First-principles data

Compound & Space group & Case & Method & Formation enthalpy [eV atom⁻¹] & experiment \\
\hline
Ti$_3$Tc$_2$Sn & P4/mmm & - & r²SCAN & -0.52 & - \\
Mn$_2$Rh & I4/mmm & - & r²SCAN & -0.40 & - \\
simple cubic phosphorus & - & - & r²SCAN+rVV10 & 0.11 & P (red, triclinic): formation enthalpy -17.6 kJ/mol (298 K) \\
Mn6Fe7 & R-3m & - & r²SCAN & 0.04 & - \\
Ge(SeO$_4$)$_2$ & C2/c & - & r²SCAN+rVV10 & -0.81 & - \\
InSiO$_3$ & P$\bar{3}$1m & - & r²SCAN & -2.37 & - \\
BaNi$_{10}$P$_6$ & Cmce & - & r²SCAN & -0.68 & - \\
ordered Zr$_{0.5}$Ti$_{0.5}$N & P4/mmm & - & r²SCAN & -1.86 & - \\
NaZn$_2$GaTe$_4$ & I$\bar{4}$2m & - & r²SCANh & -0.64 & - \\
Li2MgCl4 & Imma & - & HSE06 & -1.98 & - \\
CuScAs2O7 & C2 & - & r²SCAN & -1.79 & - \\
SmV2O6(IO3) & Pbcm & - & r²SCAN & -2.25 & - \\
Bi$_3$InTa$_4$O$_{16}$ & P2 & - & HSE06 & -2.25 & - \\
Ag4ZnIn & C2/m & - & r²SCAN & -0.02 & - \\
Ba$_3$GaN & Imma & treated as non-magnetic & rev-vdW-DF2 & -0.42 & - \\
ZrCl & R-3m & - & optB86b-vdW & -1.47 & formation enthalpy -63 kcal/mol (single crystal, 298.15 K) \\
BiScSe & P4/nmm & - & r²SCAN & -1.17 & - \\
Mg3Pd4Bi & R-3m & - & r²SCAN+rVV10 & -0.57 & - \\
YSc$_2$Rh & Pnma & - & PBEsol & -0.50 & - \\
Ho$_2$O$_2$S (holmium oxysulfide) & P$\bar{3}$m1 & - & r²SCAN & -3.56 & - \\
Y$_2$AuSn & Fm$\bar{3}$m & - & r²SCAN+rVV10 & -0.81 & - \\
B20 RuGe & P2$_1$3 & - & r²SCANh & -0.36 & - \\
BaLaCu$_{10}$ & Pmmm & - & r²SCAN & -0.04 & - \\
tetragonal Nb$_4$N$_3$ & - & - & r²SCAN & -1.14 & - \\
ZnIn$_2$SnP$_4$ & I$\bar{4}$2m & - & r²SCAN & -0.32 & - \\
Ca$_2$Al$_3$Sn & R$\bar{3}$m & - & r²SCAN & -0.40 & - \\
Li$_2$TeO$_4$ (lithium tellurate) & P2$_1$/c & - & r²SCAN+rVV10 & -1.70 & - \\
Ba3Ag4Au4 & Immm & - & r²SCAN & -0.51 & - \\
ordered Mg$_{0.5}$Cd$_{0.25}$Zn$_{0.25}$S & Pmn2$_1$ & - & r²SCAN+rVV10 & -1.26 & - \\
Mg$_3$MnTe$_4$ & P$\bar{4}$m2 & - & r²SCAN & -0.94 & - \\
Ba$_2$NiTeO$_6$ & R$\bar{3}$m & - & r²SCAN & -2.12 & - \\
Sc$_6$Se$_5$ & R3m & - & r²SCAN & -1.61 & - \\